Simulation summary

PBE+D3(BJ) gives the (100) surface of Na2Au3 in Immm (9.5 Å film) a work function φ of 3.96 eV.